Computed values

Formula, Space group, Case, Method, Remark, Result
LaMnFeGe2, "I-4m2, No. 119", -, GGA-PBE, -, density of states within about 0.2 eV of the Fermi level 0.482 states/eV per atom; spin polarisation near the Fermi level 16.84 %; largest spin moment on one atom 2.710 μB
CoNi2Si6 (100) surface, "I4/mmm, No. 139", 5.7 Å film, GGA-PBEsol, -, density of states within about 0.2 eV of the Fermi level 0.518 states/eV per atom
HfTa4C5 (100) surface, "C2/m, No. 12", 13.7 Å film, GGA-PBEsol, -, density of states within about 0.2 eV of the Fermi level 0.325 states/eV per atom
BaMn2Sb2, I4/mmm, "(101) surface, 4.2 Å film", LDA, not the ground state, density of states within about 0.2 eV of the Fermi level 1.008 states/eV per atom; spin polarisation near the Fermi level -46.75 %; largest spin moment on one atom 3.115 μB
Pt, Fm-3m, "(001) surface, 9.9 Å film", r²SCAN, -, density of states within about 0.2 eV of the Fermi level 1.648 states/eV per atom
Sc2Pt3Si2, -, "(010) film, about 13 Å thick, with Y for the outermost Sc", GGA-PBEsol, -, density of states within about 0.2 eV of the Fermi level 0.410 states/eV per atom
rock-salt InN, Fm-3m, "(001) surface, 9.3 Å film", r²SCAN, -, density of states within about 0.2 eV of the Fermi level 0.128 states/eV per atom
B2 PdAl, Pm-3m, "(110) surface, 4.4 Å film", RPBE, -, density of states within about 0.2 eV of the Fermi level 0.496 states/eV per atom
VSnSe4, "P2/m, No. 10", "2D form, 2 layers", PBE+D3(BJ), -, density of states within about 0.2 eV of the Fermi level 0.489 states/eV per atom; spin polarisation near the Fermi level 56.19 %; largest spin moment on one atom 1.042 μB
Pd, -, "(111) film, about 9 Å thick", GGA-PBE, -, density of states within about 0.2 eV of the Fermi level 2.183 states/eV per atom
hcp Sc (0001) surface, "P63/mmc, No. 194", 7.6 Å film, GGA-PBE, -, density of states within about 0.2 eV of the Fermi level 2.583 states/eV per atom
delta-WN (11-20) surface, -, 10.0 Å film, LDA, -, density of states within about 0.2 eV of the Fermi level 0.511 states/eV per atom
PdPb2, I4/mcm, "(101) surface, 9.1 Å film", LDA, doubtful, density of states within about 0.2 eV of the Fermi level 0.550 states/eV per atom
TiReSi, -, "(10-10)-oriented film, about 8 Å thick (on the ordered crystal's own axes), with W for the outermost Re", GGA-PBEsol, -, density of states within about 0.2 eV of the Fermi level 0.887 states/eV per atom
rock-salt SnAs (110) surface, "Fm-3m, No. 225", 10.1 Å film, GGA-PBE, doubtful, density of states within about 0.2 eV of the Fermi level 0.668 states/eV per atom
CaNiZnP2, I-4m2, "(100) surface, 5.8 Å film", PBE+rVV10L, -, density of states within about 0.2 eV of the Fermi level 0.452 states/eV per atom